At the DFT-r2SCAN level, PbFCl-type CaBrF (P4/nmm) shows an average volume per atom of 21 A^3/atom. At the DFT-r2SCAN level, cubic Sc6Ga2O (Fm-3m) shows a surface energy of the most stable facet and termination of 1.14 J/m^2 and a Φ (lowest-energy face, lowest-energy termination) of 3.12 eV.